Calculated properties

## MgGa2Cl8 (C2/c)
r²SCAN+rVV10 results
effective mass of holes at 9° to the bc-plane normal: 3.9 m₀
effective hole mass along a direction tilted 9° from the c axis: 8.9 m₀
m<sub>h</sub>* along b: 9.8 m₀

## ScNi6Ge6 (Immm)
DFT (r2SCAN) results
plasma frequency ω<sub>p</sub>: 3.22 eV
rms Fermi velocity ⟨v_F²⟩^(1/2): 4.25 ×10⁵ m/s
ρ·λ: 21.9 ×10⁻¹⁶ Ω m²
minimum unscreened plasma frequency: 2.44 eV
largest principal plasma frequency: 4.18 eV
resistivity–mean free path product along the best axis: 14.5 ×10⁻¹⁶ Ω m²